DFT results

- BaAu2InBi [I-4m2], (100) surface, 4.7 Å film: r²SCAN surface formation energy 0.55 J/m²